Calculated properties

W(CH3)5F + HF → W(CH3)4F2 + CH4 (gas-phase protonolysis) | PBE0-D3(BJ)//ωB97X-D3(BJ) (remark: the same calculation in ωB97M-V missed its lab check on transition metals' reaction enthalpies) | 298 K reaction enthalpy -150.6 kJ mol⁻¹
HfCl4 + CH3SH → Hf(CH3S)Cl3 + HCl (gas-phase protonolysis) | ωB97M-V//ωB97X-D3(BJ) (remark: this method missed its lab check on transition metals' reaction enthalpies) | 298 K reaction enthalpy 65.7 kJ mol⁻¹ | ΔG of reaction at 100 °C and 1 bar 68.0 kJ mol⁻¹ | ΔG of reaction at 200 °C and 1 bar 68.9 kJ mol⁻¹ | ΔG of reaction at 300 °C and 1 bar 69.6 kJ mol⁻¹ | ΔG of reaction at 400 °C and 1 bar 70.4 kJ mol⁻¹
gas-phase abstraction Ir(MeCp)(chd) + O → Ir(cyclo[CH2CHCHCHCHCH])(MeCp) + OH, chd: 1,3-cyclohexadiene | PBE0-D3(BJ)//ωB97X-D3(BJ) (remark: the same calculation in ωB97M-V missed its lab check on transition metals' reaction enthalpies) | 298 K reaction enthalpy -61.8 kJ mol⁻¹
gas-phase silylation WH2Cp2 + Si2Cl6 → WH(SiCl3)Cp2 + SiHCl3 | PW6B95-D3(BJ)//ωB97X-D3(BJ) (remark: not checked against measurements) | 298 K reaction enthalpy -90.5 kJ mol⁻¹
metathesis reaction ScHBr2 + AlH3 → ScH2Br + AlH2Br in the gas phase | r2SCAN-D4//ωB97X-D3(BJ) (remark: not checked against measurements) | 298 K reaction enthalpy 70.5 kJ mol⁻¹
insertion reaction SiH2Cl2 + GeH2 → GeH3SiHCl2 in the gas phase | CCSD(T)//ωB97X-D3(BJ) | 298 K reaction enthalpy -175.5 kJ mol⁻¹
metathesis reaction WH2(O)F2 + AlH3 → WH3(O)F + AlH2F in the gas phase | r2SCAN-D4//ωB97X-D3(BJ) (remark: not checked against measurements) | 298 K reaction enthalpy -86.7 kJ mol⁻¹
the gas-phase protolysis BBr(NH2)2 + NH3 → B(NH2)3 + HBr | PW6B95-D3(BJ)//ωB97X-D3(BJ) | 298 K reaction enthalpy 7.7 kJ mol⁻¹
Ti(OH)2Cl2 + H2O → Ti(OH)3Cl + HCl (gas-phase protonolysis) | ωB97M-V//ωB97X-D3(BJ) (remark: this method missed its lab check on transition metals' reaction enthalpies) | 298 K reaction enthalpy 17.0 kJ mol⁻¹ | ΔG of reaction at 100 °C and 1 bar 16.5 kJ mol⁻¹ | ΔG of reaction at 200 °C and 1 bar 16.1 kJ mol⁻¹ | ΔG of reaction at 300 °C and 1 bar 15.4 kJ mol⁻¹ | ΔG of reaction at 400 °C and 1 bar 14.6 kJ mol⁻¹